First-principles data

Crystal & Space group & Theory & Result \\
\hline
Sr2IrSi3 & Fmmm & r2SCAN & DOS at the Fermi level (SOC included) 0.40 per eV per atom \\
monoclinic Na3Pu2TaN6 & C2/m & r2SCAN & DOS at the Fermi level (SOC included) 0.14 per eV per atom \\
orthorhombic La4GaBiN & Cmcm & r2SCAN+rVV10 & DOS at the Fermi level (SOC included) 0.69 per eV per atom \\
tetragonal TaNbS & P4/nmm & r2SCAN & DOS at the Fermi level (SOC included) 0.58 per eV per atom; E_coh (SOC) 6.37 eV/atom \\
cubic CuAu & Pm-3m & r2SCAN & DOS at the Fermi level (SOC included) 0.29 per eV per atom \\
orthorhombic Hf3PN & Cmcm & r2SCAN & DOS at the Fermi level (SOC included) 0.26 per eV per atom; E_coh (SOC) 6.72 eV/atom \\
tetragonal YTa2Ru2 & I4/mmm & r2SCAN & DOS at the Fermi level (SOC included) 0.62 per eV per atom; E_coh (SOC) 6.59 eV/atom \\
Sr2PtAg & Amm2 & r2SCAN & DOS at the Fermi level (SOC included) 0.42 per eV per atom \\